Simulation summary

Compound  Symmetry  System  Method  Remark  Result
AgCuGa2Se4  I-4  -2.25% uniaxial strain along [110]  MACE-MPA-0 (machine-learned potential)  -  E_strained − E_unstrained 2.151 meV per atom; uniaxial normal stress (compression negative) -1.268 GPa
Co5Ag6Cu  P3m1  -3.6% biaxial strain in the (10-10) plane, other dimensions held  PBE  doubtful  E_strained − E_unstrained 37.53 meV per atom
InGaO3  Cm  -2.4% biaxial strain in the (010) plane  PBEsol  -  E_strained − E_unstrained 10.76 meV per atom; average in-plane normal stress (+ tensile, − compressive) -6.054 GPa
SnO2  P63mc  +4.5% biaxial strain in the (0001) plane, other dimensions held  LDA  -  E_strained − E_unstrained 61.45 meV per atom; average in-plane normal stress (+ tensile, − compressive) 16.09 GPa
TiSi5C6  P3m1  +1% uniaxial strain along [11-20], other dimensions held  PBEsol  -  E_strained − E_unstrained 1.323 meV per atom; uniaxial normal stress (compression negative) 4.245 GPa
ordered Hf0.75Zr0.25N  C2/m, #12  under uniaxial strain of +1% in the [001] direction  PET-OMat-S (machine-learned potential)  -  E_strained − E_unstrained 1.039 meV per atom; uniaxial normal stress (compression negative) 2.849 GPa
W4SeTe7  P3m1  +1% biaxial strain in the (0001) plane  rev-vdW-DF2  -  E_strained − E_unstrained 2.387 meV per atom; average in-plane normal stress (+ tensile, − compressive) 1.556 GPa
AlCu2Sb  Pmn21, #31  under uniaxial strain of +3% in the [001] direction  PET-OMat-S (machine-learned potential)  -  E_strained − E_unstrained 4.154 meV per atom; uniaxial normal stress (compression negative) 2.413 GPa
In6Te2Se3S  Cm  -4.5% biaxial strain in the (010) plane, other dimensions held  PBE+D3(BJ)  -  E_strained − E_unstrained 27.38 meV per atom; average in-plane normal stress (+ tensile, − compressive) -3.559 GPa
InGaAl2O6  R3  +1.5% uniaxial strain along [1-100]  MACE-MPA-0 (machine-learned potential)  -  E_strained − E_unstrained 1.837 meV per atom; uniaxial normal stress (compression negative) 3.871 GPa
Be5O6Zn  Cm, #8  (001) plane strained biaxially by +2%, remaining dimensions unchanged  PBE  -  E_strained − E_unstrained 8.251 meV per atom; average in-plane normal stress (+ tensile, − compressive) 8.482 GPa
Si3CGe2  Cm  +2% biaxial strain in the (010) plane  PET-OMat-S (machine-learned potential)  -  E_strained − E_unstrained 8.673 meV per atom; average in-plane normal stress (+ tensile, − compressive) 3.902 GPa
BrIn2P  -  2D slab, biaxial strain ε∥ = +1.2%  PBEsol  -  E_strained − E_unstrained 1.951 meV per atom; avg. in-plane σ2D (tension > 0) 1.021 N/m
ordered Ga0.5Al0.5P  P-4m2, #115  +1% equibiaxial strain in (001)  MACE-MPA-0 (machine-learned potential)  -  E_strained − E_unstrained 1.492 meV per atom; average in-plane normal stress (+ tensile, − compressive) 1.140 GPa
orthorhombic SeSn  Pnma, #62  under uniaxial strain of +1.5% in the [100] direction  rev-vdW-DF2  -  E_strained − E_unstrained 0.964 meV per atom; uniaxial normal stress (compression negative) 0.766 GPa
CuZr  Cm  +2.4% uniaxial strain along [100], other dimensions held  MACE-MPA-0 (machine-learned potential)  -  E_strained − E_unstrained 3.353 meV per atom; uniaxial normal stress (compression negative) 2.487 GPa